Calculations on p-type conduction in Cu2SiSe3 (space group Cc, #9) with HSE06 with spin–orbit coupling yield a highest power factor over relaxation time (300 K) of 12 ×10¹⁰ W/(m K² s), a highest power factor over relaxation time (600 K) of 33 ×10¹⁰ W/(m K² s) and a highest power factor over relaxation time (900 K) of 51 ×10¹⁰ W/(m K² s).
With r²SCAN with spin–orbit coupling, we obtain for n-type conduction in rubidium aluminium sulfate (space group P-3m1, #164) a highest power factor over relaxation time (300 K) of 3.0 ×10¹⁰ W/(m K² s), a highest power factor over relaxation time (600 K) of 8.4 ×10¹⁰ W/(m K² s) and a highest power factor over relaxation time (900 K) of 15 ×10¹⁰ W/(m K² s).